Computed values

clean W(110), one impact of a neutral 50 eV Ar atom, incident at 75° from the normal, on a line that passes 1.79 Å from W at the top and 1.24 Å from W at the top, slab at 0 K | r2SCAN molecular dynamics (remark: not checked against measurements; one trajectory, not a mean) | number of substrate bonds left broken 0.00